Simulation summary

At the r2SCAN level, CaAg2SiS4 (I-42m) shows a calculated smallest direct gap of 2.473 eV.

According to PBEsol, AgCuSc2Se4 (I-42m) has a calculated smallest direct gap of 1.321 eV.

Experiment gives Al0.2Ga0.8N (alloy, P63mc) an optical gap of 3.88 eV (film, 298 K, n-type, on sapphire, transmission cut-off near 320 nm, optical transmission). According to PBEsol, Ga4AlN5 (I-4m2) has a calculated smallest direct gap of 2.078 eV.

According to DD-RSH-CAM, RbAuICl (Cm) (at the lattice parameters of KAuICl) has a calculated smallest direct gap of 6.497 eV.